First-principles data

DyCo₂B₂ (001) surface (space group I4/mmm) by PET-MAD (on structures that it relaxed, not DFT) => dissociative adsorption barrier of gas-phase N₂ (MLIP, on MLIP-relaxed structures) 0.44 eV
Co₅Ir₃P₄ (001) surface (space group P-42m) by PET-MAD (on structures that it relaxed, not DFT) => dissociative adsorption barrier of gas-phase N₂ (MLIP, on MLIP-relaxed structures) 2.11 eV, N₂ dissociation barrier from the adsorbed state, with energies and relaxed structures from a machine-learned interatomic potential 2.91 eV
La2Pd2Pb (space group P4/mbm), (201) surface by PET-MAD (on structures that it relaxed, not DFT) => dissociative adsorption barrier of gas-phase N₂ (MLIP, on MLIP-relaxed structures) 0.50 eV, N₂ dissociation barrier from the adsorbed state, with energies and relaxed structures from a machine-learned interatomic potential 1.00 eV
C15 SrRh₂ (111) surface by PET-MAD (on structures that it relaxed, not DFT) => dissociative adsorption barrier of gas-phase N₂ (MLIP, on MLIP-relaxed structures) 1.09 eV, N₂ dissociation barrier from the adsorbed state, with energies and relaxed structures from a machine-learned interatomic potential 2.31 eV
LaIr₃B₂ (10-11) surface (space group P6/mmm) by PET-MAD (on structures that it relaxed, not DFT) => dissociative adsorption barrier of gas-phase N₂ (MLIP, on MLIP-relaxed structures) 0.13 eV
RhCu2Be2 (space group P2/m), (001) surface by PET-MAD (on structures that it relaxed, not DFT) => dissociative adsorption barrier of gas-phase N₂ (MLIP, on MLIP-relaxed structures) 1.13 eV, N₂ dissociation barrier from the adsorbed state, with energies and relaxed structures from a machine-learned interatomic potential 1.39 eV
orthorhombic molybdenum hemicarbide (111) surface by PET-MAD (on structures that it relaxed, not DFT) => dissociative adsorption barrier of gas-phase N₂ (MLIP, on MLIP-relaxed structures) 0.00 eV, N₂ dissociation barrier from the adsorbed state, with energies and relaxed structures from a machine-learned interatomic potential 0.59 eV
ZrRuSi (101) surface (space group Pnma) by PET-MAD, on structures that it relaxed and DFT didn't (remark: on (101), with the saddle 0.03 eV below the gas) => dissociative adsorption barrier of gas-phase N₂ (MLIP, on MLIP-relaxed structures) 0.00 eV
La₃Ni₇B₂ (0001) surface (space group R-3m) by PET-MAD (on structures that it relaxed, not DFT) => dissociative adsorption barrier of gas-phase N₂ (MLIP, on MLIP-relaxed structures) 0.00 eV, N₂ dissociation barrier from the adsorbed state, with energies and relaxed structures from a machine-learned interatomic potential 1.12 eV
LaScGe (001) surface (space group I4/mmm) by PET-MAD (on structures that it relaxed, not DFT) => dissociative adsorption barrier of gas-phase N₂ (MLIP, on MLIP-relaxed structures) 1.08 eV, N₂ dissociation barrier from the adsorbed state, with energies and relaxed structures from a machine-learned interatomic potential 1.83 eV
Mo₄TcP₅ (10-13) surface (space group P-6m2) by PET-MAD (on structures that it relaxed, not DFT) => dissociative adsorption barrier of gas-phase N₂ (MLIP, on MLIP-relaxed structures) 0.70 eV, N₂ dissociation barrier from the adsorbed state, with energies and relaxed structures from a machine-learned interatomic potential 2.01 eV
ZrRu₆P₄ (20-21) surface (space group P-6m2) by PET-MAD (on structures that it relaxed, not DFT) => dissociative adsorption barrier of gas-phase N₂ (MLIP, on MLIP-relaxed structures) 0.30 eV, N₂ dissociation barrier from the adsorbed state, with energies and relaxed structures from a machine-learned interatomic potential 1.33 eV
KSrRu4P4 (space group Cmmm), (001) surface by PET-MAD (on structures that it relaxed, not DFT) => dissociative adsorption barrier of gas-phase N₂ (MLIP, on MLIP-relaxed structures) 1.03 eV, N₂ dissociation barrier from the adsorbed state, with energies and relaxed structures from a machine-learned interatomic potential 1.75 eV
MgTc₃Co₃P₄ (20-21) surface (space group P-6m2) by PET-MAD (on structures that it relaxed, not DFT) => dissociative adsorption barrier of gas-phase N₂ (MLIP, on MLIP-relaxed structures) 0.47 eV, N₂ dissociation barrier from the adsorbed state, with energies and relaxed structures from a machine-learned interatomic potential 1.68 eV
CaIr2B2 (space group Fddd), (111) surface by PET-MAD, on structures that it relaxed and DFT didn't (remark: on (111), nearest to B) => dissociative adsorption barrier of gas-phase N₂ (MLIP, on MLIP-relaxed structures) 1.37 eV, N₂ dissociation barrier from the adsorbed state, with energies and relaxed structures from a machine-learned interatomic potential 1.92 eV, N₂ dissociation TS energy from a machine-learning potential on structures it optimized 1.37 eV, N₂ dissociation final-state energy E_FS (adjacent fragments, ML potential energies and geometries) -0.87 eV
KSrFe₄As₄ (001) surface (space group P4/mmm) by PET-MAD (on structures that it relaxed, not DFT) => dissociative adsorption barrier of gas-phase N₂ (MLIP, on MLIP-relaxed structures) 3.65 eV, N₂ dissociation barrier from the adsorbed state, with energies and relaxed structures from a machine-learned interatomic potential 3.91 eV
GdRu₂P₂ (001) surface (space group I4/mmm) by PET-MAD (on structures that it relaxed, not DFT) => dissociative adsorption barrier of gas-phase N₂ (MLIP, on MLIP-relaxed structures) 1.02 eV, N₂ dissociation barrier from the adsorbed state, with energies and relaxed structures from a machine-learned interatomic potential 1.98 eV
CaNi3Cu2 (space group P6/mmm), (10-10) surface by PET-MAD (on structures that it relaxed, not DFT) => dissociative adsorption barrier of gas-phase N₂ (MLIP, on MLIP-relaxed structures) 1.02 eV, N₂ dissociation barrier from the adsorbed state, with energies and relaxed structures from a machine-learned interatomic potential 2.87 eV
SmNi₂Si₂ (103) surface (space group I4/mmm) by PET-MAD (on structures that it relaxed, not DFT) => dissociative adsorption barrier of gas-phase N₂ (MLIP, on MLIP-relaxed structures) 0.84 eV, N₂ dissociation barrier from the adsorbed state, with energies and relaxed structures from a machine-learned interatomic potential 1.43 eV
La₂Ir₂Ga (010) surface (space group Cmce) by PET-MAD (on structures that it relaxed, not DFT) => dissociative adsorption barrier of gas-phase N₂ (MLIP, on MLIP-relaxed structures) 0.49 eV, N₂ dissociation barrier from the adsorbed state, with energies and relaxed structures from a machine-learned interatomic potential 1.40 eV
La₂Rh₂Pb (010) surface (space group Cmmm) by PET-MAD, on structures that it relaxed and DFT didn't (remark: on the La side of (010), nearest to Rh) => dissociative adsorption barrier of gas-phase N₂ (MLIP, on MLIP-relaxed structures) 0.59 eV, N₂ dissociation barrier from the adsorbed state, with energies and relaxed structures from a machine-learned interatomic potential 1.10 eV, N₂ dissociation TS energy from a machine-learning potential on structures it optimized 0.59 eV, N₂ dissociation final-state energy E_FS (adjacent fragments, ML potential energies and geometries) -0.66 eV
LiFeP (space group P4/nmm), (001) surface by PET-MAD (on structures that it relaxed, not DFT) => dissociative adsorption barrier of gas-phase N₂ (MLIP, on MLIP-relaxed structures) 3.88 eV, N₂ dissociation barrier from the adsorbed state, with energies and relaxed structures from a machine-learned interatomic potential 4.05 eV
Ca₃Ni₇Be₂ (0001) surface (space group R-3m) by PET-MAD (on structures that it relaxed, not DFT) => dissociative adsorption barrier of gas-phase N₂ (MLIP, on MLIP-relaxed structures) 0.00 eV, N₂ dissociation barrier from the adsorbed state, with energies and relaxed structures from a machine-learned interatomic potential 1.12 eV
Nb2TcRhAs2 (space group P21/m), (10-1) surface by PET-MAD, on structures that it relaxed and DFT didn't (remark: on (10−1), nearest to Nb) => dissociative adsorption barrier of gas-phase N₂ (MLIP, on MLIP-relaxed structures) 0.58 eV, N₂ dissociation barrier from the adsorbed state, with energies and relaxed structures from a machine-learned interatomic potential 1.53 eV, N₂ dissociation TS energy from a machine-learning potential on structures it optimized 0.58 eV, N₂ dissociation final-state energy E_FS (adjacent fragments, ML potential energies and geometries) -0.87 eV